We ran optB86b-vdW on a bilayer of GaSe-type GaInSe2 (Se-In-Ga-Se from the bottom) on ZrSe2 midway between AbC AccA and AbC BaaB stacking (sites lettered from the bottom, anions in capitals, strained to a common lattice) (remark: not checked against measurements; sensitive to the choice of valence shells) and found that its energy relative to AbC AccA stacking is 21.90 meV per unit cell and its distance from the top atomic plane of the lower layer to the bottom atomic plane of the upper layer is 3.180 angstrom.
When an antiparallel bilayer of GaSe-type AlS on PtS2 with its upper layer shifted 5/12 of the cell's long diagonal from AbC CbbC stacking (sites lettered from the bottom, anions in capitals, strained to a common lattice, AbC AccA is at 1/3) is calculated with r2SCAN+rVV10 (remark: not checked against measurements), the energy relative to AbC AccA stacking is 8.86 meV per unit cell, the distance from the top atomic plane of the lower layer to the bottom atomic plane of the upper layer is 3.174 angstrom and the potential step (top vacuum minus bottom vacuum) is 188.2 mV.
We ran optB86b-vdW on an antiparallel bilayer of GaSe-type InS on ZrSe2 midway between AbC AccA and AbC BaaB stacking (sites lettered from the bottom, anions in capitals, strained to a common lattice) (remark: not checked against measurements; sensitive to the choice of valence shells) and found that its energy relative to AbC AccA stacking is 21.36 meV per unit cell and its distance from the top atomic plane of the lower layer to the bottom atomic plane of the upper layer is 3.124 angstrom.
When a bilayer of GaSe-type GaInS2 (S-Ga-In-S from the bottom) on ZrS2 midway between AbC AccA and AbC BaaB stacking (sites lettered from the bottom, anions in capitals, strained to a common lattice) is calculated with rev-vdW-DF2 (remark: not checked against measurements), the energy relative to AbC AccA stacking is 18.86 meV per unit cell, the distance from the top atomic plane of the lower layer to the bottom atomic plane of the upper layer is 3.132 angstrom and the potential step (top vacuum minus bottom vacuum) is -347.5 mV.
We ran LDA on a bilayer of GaSe-type Ga2SeTe (Se-Ga-Ga-Te from the bottom) on SnSe2 in AbC CbbC stacking (sites lettered from the bottom, anions in capitals, strained to a common lattice) (remark: not checked against measurements; rough, as the gap is nearly or fully closed) and found that its energy relative to AbC AccA stacking is 76.96 meV per unit cell, its distance from the top atomic plane of the lower layer to the bottom atomic plane of the upper layer is 3.743 angstrom and its potential step (top vacuum minus bottom vacuum) is 552.5 mV.